{"formula": "NaLi2Sc3S6", "sg": "C2/m", "xc": "DFT (r2SCAN)", "electron effective mass me* along the b direction [m_e]": 0.58, "electron m* at 25° relative to [101] [m_e]": 0.60, "electron m* at 17° relative to [10−1] [m_e]": 0.93}